When the Ag-Ga-Al compound Ag2Ga5Al5 (space group C2/m, no. 12) is calculated with r²SCAN, the interband ε2 (3 eV) is 9.3 and the interband ε2 (5 eV) is 2.2.
When yttrium rhodium gallium silicide (Y3Rh9Ga3Si2) (space group P-62m, no. 189) is calculated with r²SCAN, the interband ε2 (0.5 eV) is 56, the interband ε2 (0.75 eV) is 47, the interband ε2 (1 eV) is 35, the interband ε2 (1.25 eV) is 33, the interband ε2 (1.5 eV) is 24 and the interband ε2 (2 eV) is 21.
When Ca2Au3Zn (space group Cm) is calculated with r²SCAN, the interband ε2 (0.5 eV) is 66, the interband ε2 (0.75 eV) is 39, the interband ε2 (1 eV) is 20, the interband ε2 (1.25 eV) is 14, the interband ε2 (1.5 eV) is 13 and the interband ε2 (2 eV) is 12.
We ran r²SCAN on tantalum tungsten boride (TaWB2) (space group Pmc21, no. 26) and found that its interband ε2 (3 eV) is 16 and its interband ε2 (5 eV) is 12.